DFT results

Compound	Space group	Functional	Plasma frequency [eV]	Rms Fermi velocity [×10⁵ m/s]	Resistivity times mean free path [×10⁻¹⁶ Ω m²]	Lowest plasma frequency [eV]	Highest plasma frequency [eV]	Resistivity times mean free path along best axis [×10⁻¹⁶ Ω m²]
Zr2AgGa2	#127	r²SCAN	2.71	3.15	22.4	2.39	3.25	15.3